Formula, Symmetry, Method, Hole density of states mass [m_e], Effective density of valence states at 300 K [per cm³], Distance to the next valence band [eV]
CaB₂O(OH)₆·2H₂O, #2, r2SCAN+rVV10, 11, 9.7e+20, 0.05
Tl₂H₂S, #12, r2SCAN+rVV10, 3.2, 1.4e+20, 0.57
TiNF, #59, r2SCAN+rVV10, 1.5, 4.4e+19, 1.34
monoclinic SiAs, -, r2SCAN+rVV10, 1.8, 6.1e+19, 0.38